First-principles data

At the DFT (r2SCAN) level, tetragonal GaIrRhNpSi (P4/nmm, No. 129) shows a density of 12.02 g/cm³, an energy above competing phases of -23 meV/atom, a cohesive energy of 5.81 eV/atom and a states at Fermi level of 0.62 per eV per atom.